IrPdIn (space group C2/m, no. 12) by r²SCAN → average nearest-neighbor distance at the 12-coordinate Ir site 2.839 Å